Simulation summary

crystal & system & method & remark & result \\
\hline
amorphous Ga-Zn-O with Ga:Zn = 2:1 & O atom (bonded to 1 Ga and 3 Zn; 3.17 Å from the defect) at interstitial H (charge -1; as a hydroxyl; nearest metals Zn at 2.3 Å, Ga at 2.5 Å, Ga at 3.1 Å, Zn at 3.4 Å and Ga at 3.4 Å) & LAK on r2SCAN geometries & such values missed their lab check; a learned potential made the glass; metals trap two of the electrons & quadrupole coupling C_Q of ¹⁷O 2.35 MHz \\
amorphous In-Zn oxide (In:Zn = 2:1) & O atom (bonded to 2 In and 2 Zn; 3.80 Å from the defect) at interstitial H (charge -1; as H on metal; nearest metals In at 1.8 Å, In at 1.9 Å, Zn at 2.9 Å, In at 3.0 Å and In at 3.2 Å) & HSE06 on r2SCAN geometries & such values missed their lab check; a learned potential made the glass; usually not the lowest form at this charge & quadrupole coupling C_Q of ¹⁷O -2.50 MHz \\
amorphous Ga-Zn-O with Ga:Zn = 5:1 & O atom (bonded to 3 Ga; 3.38 Å from the defect) at interstitial H (charge -1; as a hydroxyl; nearest metals Ga at 2.5 Å, Zn at 2.5 Å, Ga at 2.6 Å, Ga at 2.7 Å and Ga at 2.9 Å) & LAK on r2SCAN geometries & such values missed their lab check; a learned potential made the glass; metals trap two of the electrons & quadrupole coupling C_Q of ¹⁷O 5.98 MHz \\
amorphous Ga-Zn-O with Ga:Zn = 1:1 & O atom (bonded to 2 Ga and 1 Zn; 3.49 Å from the defect) at interstitial H (charge -1; as H on metal; nearest metals Zn at 1.6 Å, Zn at 1.7 Å, Ga at 2.8 Å, Ga at 3.3 Å and Zn at 3.4 Å) & HSE06 on r2SCAN geometries & such values missed their lab check; a learned potential made the glass; usually not the lowest form at this charge; includes a lasting rearrangement of the glass & quadrupole coupling C_Q of ¹⁷O 4.83 MHz \\
amorphous In-Ga-Zn-O (In:Ga:Zn = 10:1:1) & O atom (bonded to 3 In; 3.61 Å from the defect) at an O vacancy (charge 0; the missing O was bonded to 3 In; nearest metals In at 2.1 Å, In at 2.2 Å, In at 2.8 Å, In at 3.6 Å and In at 3.6 Å) & HSE06 on r2SCAN geometries & such values missed their lab check; a learned potential made the glass; it may ionize in a larger cell; includes a lasting rearrangement of the glass & quadrupole coupling C_Q of ¹⁷O 5.27 MHz \\
amorphous In-Ga-Zn-O (In:Ga:Zn = 2:3:1) & O atom (bonded to 2 In, 1 Ga and 1 Zn; 3.59 Å from the defect) at interstitial H (charge -1; as a hydroxyl; nearest metals Ga at 2.6 Å, Ga at 2.6 Å, Ga at 2.8 Å, Ga at 3.4 Å and Zn at 3.4 Å) & r2SCAN meta-GGA & such values missed their lab check; a learned potential made the glass; it may ionize in a larger cell; metals trap two of the electrons, and in HSE06 such forms are almost never as stable as charge +1 & quadrupole coupling C_Q of ¹⁷O -2.63 MHz; field-gradient asymmetry η 0.56 \\
amorphous In-Ga-Zn-O (In:Ga:Zn = 1:4:1) & O atom (bonded to 1 In and 2 Ga; 2.95 Å from the defect) at an O vacancy with one H 2.0 Å away (charge -1; as H on metal; the missing O was bonded to 1 In and 2 Ga; the metals nearest to the vacant site are Ga at 1.5 Å, In at 1.6 Å, Ga at 2.3 Å, Ga at 3.3 Å and Zn at 3.6 Å) & LAK on r2SCAN geometries & such values missed their lab check; a learned potential made the glass; metals trap two of the electrons, and in HSE06 such forms are almost never as stable as charge +1 & quadrupole coupling C_Q of ¹⁷O 5.82 MHz \\
amorphous In-Ga-Zn oxide (In:Ga:Zn = 3:2:1) & O atom (bonded to 3 In; to 4 In without the defect; 2.40 Å from the defect) at an O vacancy holding two H (charge +2; as one H on metal and a hydroxyl; the missing O was bonded to 2 In, 1 Ga and 1 Zn; nearest metals Zn at 1.8 Å, Ga at 1.9 Å, In at 2.8 Å, In at 2.8 Å and In at 3.2 Å) & r2SCAN meta-GGA & such values missed their lab check; a learned potential made the glass; the sign means little, as η is near 1 & quadrupole coupling C_Q of ¹⁷O -4.69 MHz; field-gradient asymmetry η 0.97 \\
amorphous In-Ga-Zn-O (In:Ga:Zn = 3:1:1) & O atom (bonded to 3 In and 1 Zn at 1.97 to 2.24 Å), sample 8, generated by quenching, no defect introduced & r2SCAN with semicore states & such values missed their lab check; a learned potential made the glass & quadrupole coupling C_Q of ¹⁷O -1.60 MHz \\
amorphous InGaZnO4 of low density (5.24 g/cm³) & O atom (bonded to 1 In and 2 Ga; 3.86 Å from the defect) at an O vacancy with one H 2.8 Å away (charge -1; as H on metal; the missing O was bonded to 2 Ga and 2 Zn; the metals nearest to the vacant site are Ga at 1.5 Å, Ga at 1.6 Å, Zn at 2.5 Å, Zn at 2.8 Å and Ga at 3.6 Å) & LAK on r2SCAN geometries & such values missed their lab check; a learned potential made the glass; metals trap two of the electrons, and in HSE06 such forms are almost never as stable as charge +1 & quadrupole coupling C_Q of ¹⁷O 4.55 MHz \\
amorphous In-Zn-O with In:Zn = 1:5 & O atom (bonded to 1 In and 3 Zn; 3.03 Å from the defect) at interstitial H (charge -1; as H on metal; nearest metals Zn at 1.7 Å, Zn at 1.7 Å, Zn at 2.6 Å, In at 2.6 Å and In at 3.3 Å) & HSE06 on r2SCAN geometries & such values missed their lab check; a learned potential made the glass; usually not the lowest form at this charge & quadrupole coupling C_Q of ¹⁷O 1.74 MHz \\
amorphous In-Ga-Zn-O (In:Ga:Zn = 4:1:1) & O atom (bonded to 2 In and 1 Ga; 3.12 Å from the defect) at interstitial H (charge -1; as a hydroxyl; nearest metals Zn at 2.4 Å, In at 2.7 Å, In at 3.1 Å, Ga at 3.1 Å and Ga at 3.2 Å) & HSE06 on r2SCAN geometries & such values missed their lab check; a learned potential made the glass; it may ionize in a larger cell; metals trap two of the electrons, and in HSE06 such forms are almost never as stable as charge +1; includes a lasting rearrangement of the glass & quadrupole coupling C_Q of ¹⁷O 6.27 MHz \\
amorphous In-Ga-Zn-O (In:Ga:Zn = 2:1:3) & O atom (bonded to 2 In and 2 Zn at 1.97 to 2.28 Å), sample 5, generated by quenching, no defect introduced & LAK on r2SCAN geometries & such values missed their lab check; a learned potential made the glass & quadrupole coupling C_Q of ¹⁷O -3.25 MHz \\
amorphous In-Ga-O with In:Ga = 1:5 & O atom (bonded to 3 Ga; 2.69 Å from the defect) at an O vacancy with one H 3.0 Å away (charge -1; as H on metal; the missing O was bonded to 3 Ga; the metals nearest to the vacant site are Ga at 1.4 Å, Ga at 1.7 Å, Ga at 2.2 Å, Ga at 3.5 Å and Ga at 3.5 Å) & LAK on r2SCAN geometries & such values missed their lab check; a learned potential made the glass; metals trap two of the electrons, and in HSE06 such forms are almost never as stable as charge +1; includes a lasting rearrangement of the glass & quadrupole coupling C_Q of ¹⁷O 3.63 MHz \\
amorphous In-Ga-Zn-O (In:Ga:Zn = 5:1:3) & O atom (bonded to 1 In and 3 Zn at 1.97 to 2.24 Å), sample 5, generated by quenching, no defect introduced & LAK on r2SCAN geometries & such values missed their lab check; a learned potential made the glass & quadrupole coupling C_Q of ¹⁷O 2.51 MHz \\
amorphous In-Zn-O with In:Zn = 1:3 & O atom (bonded to 1 In and 2 Zn; 1.99 Å from the defect) at interstitial H (charge -1; as a hydroxyl; nearest metals Zn at 2.4 Å, Zn at 2.9 Å, In at 2.9 Å, Zn at 2.9 Å and In at 3.0 Å) & LAK on r2SCAN geometries & such values missed their lab check; a learned potential made the glass; it may ionize in a larger cell; metals trap two of the electrons, and in HSE06 such forms are almost never as stable as charge +1; includes a lasting rearrangement of the glass & quadrupole coupling C_Q of ¹⁷O 3.67 MHz \\